Computed values

Compound  Space group  Case  Theory  Remark  Overall energy of reaction per atom etched [eV]
a-ZrF4  -  reaction Zr* + 4 F* + 2 CH3OH(g) → Zr vacancy + ZrF2(OCH3)2(g) + 2 HF(g) at a top Zr atom (originally bonded to 6 F), surface unit cell of 1.39 nm²  r²SCAN+rVV10  this method missed its lab check on which materials etch; one site of one small amorphous model  3.81
SnF4 (001)  -  reaction Sn* + 4 F* + 3 CH3COOH(g) → Sn vacancy + SnF(CH3COO)3(g) + 3 HF(g) at a top Sn atom (originally bonded to 6 F), surface unit cell of 1.65 nm²  HSE06-D3(BJ)//r²SCAN+rVV10  r2SCAN+rVV10 missed its lab check on which materials etch  3.42
bulk FeF3 crystal  R-3c  etch reaction FeF3(s) + 3 HCl(g) → FeCl3(g) + 3 HF(g)  RPBE//r²SCAN+rVV10  only r2SCAN+rVV10 has a lab check's verdict  0.25
PbF2(111) in the β phase  -  reaction Pb* + 2 F* + Ga(NMe2)3(g) → Pb vacancy + PbF(NMe2)(g) + GaF(NMe2)2(g) at a top Pb atom (originally bonded to 7 F), surface unit cell of 1.35 nm²  r²SCAN+rVV10  this method missed its lab check on which materials etch; may include a rearrangement of the surface; the vacancy's form may be peculiar to r2SCAN+rVV10  2.80
six-coordinate site of α-AlF3(01-12)  -  reaction Al* + 3 F* + 3 Htfac(g) → Al vacancy + Al(tfac)3(g) + 3 HF(g) (tfac = trifluoroacetylacetonate) at a top Al atom (originally bonded to 6 F), surface unit cell of 1.92 nm²  r²SCAN+rVV10  this method missed its lab check on which materials etch  4.40
CuCl (110)  -  reaction Cu* + Cl* + CH3OH(g) → Cu vacancy + Cu(OCH3)(g) + HCl(g) at a top Cu atom (originally bonded to 3 Cl), surface unit cell of 1.60 nm²  rev-vdW-DF2//r²SCAN+rVV10  r2SCAN+rVV10 missed its lab check on which materials etch; the whole slab distorted, so it may not be the real surface  3.74
bulk MnCl2 crystal  R-3m  etch reaction MnCl2(s) + SMe2(g) → MnCl2(SMe2)(g)  r²SCAN+rVV10  -  1.33
MgF2 (110)  -  reaction Mg* + 2 F* + NH3(g) → Mg vacancy + MgF(NH2)(g) + HF(g) at a top Mg atom (originally bonded to 5 F), surface unit cell of 1.58 nm²  RPBE//r²SCAN+rVV10  r2SCAN+rVV10 missed its lab check on which materials etch  5.67